Computed values

HSE06 run on AlGeSb [P-3m1] finished: elastic Debye temperature = 305.9 K